Computed values

HgPbS [P3m1] | DFT (r2SCAN) (remark: doubtful: it includes the strain energy of another functional's geometry) | heat of formation -0.34 eV/atom